{"formula": "•Ge≡O3 defect near the GeO₂/Ge(111) interface", "case": "5.9 Å into the amorphous GeO2 from interface 2, Fermi level at the VBM of Ge, against H2 molecules", "xc": "r2SCAN", "remark": "one site in one model; its depth differs with its charge; not checked against measurements", "formation energy relative to the H-passivated site (q = +1) [eV]": 1.15}